Simulation summary

| formula | space group | method | result |
|---|---|---|---|
| NdNi2In | Pmma | r2SCAN | σ_abs/V for a small spherical nanoparticle in water at λ = 400–700 nm 18 μm²/μm³; σ_abs/V for a small spherical nanoparticle in water at λ = 700–1350 nm 5.4 μm²/μm³ |
| Fe2ZnGa | P4/mmm | r2SCAN | ρλ along the worst axis 13.1 ×10⁻¹⁶ Ω m² |